Simulation summary

| Crystal | Symmetry | Case | Method | Remark | Result |
|---|---|---|---|---|---|
| TaNbO5 | Pm | +1.6% biaxial strain in the (001) plane | r²SCAN | doubtful | electron effective mass m* 0.49 m_e |
| La2Pd3CuGa4 | P-4m2, #115 | uniaxially strained by -1.6% along [100] | r²SCAN | doubtful | D(E) averaged from about 0.2 eV below to about 0.2 eV above E_F 0.600 states/eV per atom; strain energy 1.469 meV per atom |
| VMo2Si2C5 | P3m1, #156 | - | DFT-LDA | - | formation energy from the elements 0.2 eV/atom |
| Cs2Rb2TeSe | C2/c, #15 | ordered variant in Imma | r²SCAN | - | unit cell dimension a 12.05 Å; unit cell dimension b 16.94 Å; unit-cell edge length c 8.510 Å; ρ 3.476 g/cm3; mean NN distance 3.614 Å |
| chalcopyrite ZnGeP2 | I-42d | -1.5% biaxial strain in the (110) plane, other dimensions held | GGA-PBEsol | - | electron effective mass m* 0.35 m_e |
| Mn2V2Cr3Ru | Pmmm, #47 | - | DFT-LDA | - | D(E) averaged from about 0.2 eV below to about 0.2 eV above E_F 1.026 states/eV per atom; spin polarization near the Fermi level 31.31 %; maximum atom-resolved spin moment 1.717 μB |
| TaRhCu2Ni2 | Imm2, #44 | - | optB88-vdW | doubtful: it includes the strain energy of another functional's geometry | formation energy from the elements -0.2 eV/atom |
| RuCo3Ni3 | R3m, #160 | (0001) biaxial strain, ε_∥ = +2.25%, ε_⊥ = 0 | GGA-PBEsol | - | net magnetization 0.9 μB per atom |
| Ga2TeSe | P-6m2, #187 | - | DFT-LDA | - | hole effective mass (harmonic mean over directions) 0.121 m_e; energy relative to the P63mc ordering -0.020 meV per atom |
| LaY2Co2B2O3 | I4/mmm | - | GGA-PBEsol | - | atomic volume 12 Å3/atom |
| chalcopyrite magnesium germanium phosphide | - | under biaxial strain of +1% in the (001) plane | SCAN | - | atomic volume 22 Å3/atom |
| Mn3IrRhSe8 | Cm, #8 | external pressure of 2 GPa | HSE | not the ground state | calculated E_g 0.0 eV |
| Sc4RuCo | P4/mmm, #123 | under biaxial strain of +1% in the (001) plane | GGA-PBEsol | - | net magnetization 0.1 μB per atom |
| KBa2O6I | Fm-3m, #225 | - | WC | - | Voigt–Reuss–Hill shear modulus 33.44 GPa; Hill-averaged Young's modulus 88.12 GPa; C11 176.3 GPa; C12 32.52 GPa; C44 18.89 GPa |
| Mn6AlGe | P-6m2 | - | GGA-PBEsol | not the ground state | D(E) averaged from about 0.2 eV below to about 0.2 eV above E_F 1.510 states/eV per atom; spin polarization near the Fermi level 56.02 %; C11 108.2 GPa; C12 360.1 GPa; C13 114.5 GPa; C33 368.3 GPa |
| TaWCN | P3m1, #156 | - | PET-MAD-S 1.6 (machine-learned potential) | doubtful: it relaxed to a cell whose proportions differ from the given one's by over 8% | formation energy from the elements -0.4 eV/atom |
| 1T-tantalum diselenide | P-3m1, #164 | - | PET-OMAD-S (machine-learned potential) | doubtful: it includes the strain energy of another functional's geometry | formation energy from the elements -0.8 eV/atom |
| C4H8CuN2O4 | P21/c, #14 | - | rVV10 | - | net magnetization 0.1 μB per atom |
| MgZnHg4S6 | Cm, #8 | - | HSE | - | calculated E_g 1.3 eV |
| Ti2TaNbC3 | Cm, #8 | - | GGA-PBEsol | - | unit cell dimension a 10.11 Å; unit cell dimension b 3.093 Å; unit-cell edge length c 5.332 Å; ρ 8.195 g/cm3; mean NN distance 2.118 Å; β (conventional cell) 99.47 deg |
| CdSnGePAs | P1, #1 | - | r²SCAN+rVV10 | - | D(E) averaged from about 0.2 eV below to about 0.2 eV above E_F 0.049 states/eV per atom |
| Ni4Cu5Sn3 | P3m1 | +1% biaxial strain in the (11-20) plane | PET-OMat-S (machine-learned potential) | - | strain energy 1.707 meV per atom; mean in-plane stress σ_∥ (positive = tensile) 1.980 GPa |
| Cd2ScPd3 | P4/mmm, #123 | - | GGA-PBEsol | - | formation energy from the elements -0.6 eV/atom |
| orthorhombic potassium aluminate | - | under biaxial strain of +0.8% in the (001) plane | GGA-PBEsol | - | strain energy 0.541 meV per atom; mean in-plane stress σ_∥ (positive = tensile) 0.756 GPa |